Simulation summary

formula & symmetry & theory & result \\
\hline
SnCu3Pd6 & P21/m & DFT-r2SCAN & Fermi-level DOS including spin-orbit effects 0.34 per eV per atom \\
CaP4O11 & P21/c & DFT-r2SCAN & bulk elastic modulus 31 GPa \\
Bi2Ba4S & I4/mmm & r2SCAN+rVV10 & avg. Bader vol. (Ba) 32.8 Å3; avg. Bader vol. (Bi) 73.9 Å3; avg. Bader vol. (S) 30.6 Å3 \\
Cs3Ag2PbF9 & P-3m1 & DFT-r2SCAN & net spin moment 0.0 Bohr magnetons per atom \\